Computed values

When Hf2InN in P63/mmc is calculated with PET-MAD-S 1.6 (machine-learned potential), the volume is 16.9 Å³/atom.
We ran GGA-PBEsol on Cd3MgS4 in Amm2 and found that its volume is 24.1 Å³/atom.
When TaVMoRh in F-43m is calculated with r²SCAN, the volume is 15.1 Å³/atom.
When Mg4S2SeTe in Amm2 is calculated with HSE, the volume is 26.1 Å³/atom.
We ran DFT-LDA on PdAuZn in Cm and found that its volume is 14.5 Å³/atom.
When ordered Si0.5Sn0.5 in P-6m2 (at 1.5 GPa) is calculated with GFN1-xTB (tight binding), the volume is 26.7 Å³/atom.
We ran r²SCAN on BaCd3Te4 in P4/mmm and found that its volume is 32.8 Å³/atom.
When ZrNbGe2Sb2 in P4mm is calculated with DFT-LDA, the volume is 19.4 Å³/atom.